Computed values

Si-I, substitutional H, charge +1, H relaxed off the site, like an interstitial beside a vacancy, no free-carrier scattering, 1e20 defects/cm³ / PBEsol (partly with r2SCAN force constants) + T-matrix and Boltzmann transport (remark: the same calculation in r2SCAN missed its lab check on dopants that give free carriers; from a small supercell, whose images affect the defect strongly; rough, as an atom is too loosely held to be harmonic; sensitive to a small gap between the defect's levels) / phonon thermal conductivity at 300 K with the defect's mass mismatch but unchanged force constants 110 W/m-K / lattice thermal conductivity κ$_{L}$ at 300 K including only the force-constant perturbation of the defect 30.5 W/m-K
reaction Ni(EtCp)2(g) + 3 AlH(CH3)2(g) → NiAl(s) + 2 Al(CH3)3(g) + 2 cyclo[C(CHCH3)CHCHCHCH](g) + 5/2 H2(g) / r2SCAN+rVV10//rev-vdW-DF2 (remark: this method missed its lab check, putting depositions too far uphill) / ΔE$_{elec}$ of reaction -0.79 eV / free energy of reaction, ΔG$_{r}$, at 200 °C and a partial pressure of 1 bar for each gas -2.39 eV / free energy of reaction, ΔG$_{r}$, at 300 °C and a partial pressure of 1 bar for each gas -2.68 eV / free energy of reaction, ΔG$_{r}$, at 400 °C and a partial pressure of 1 bar for each gas -2.97 eV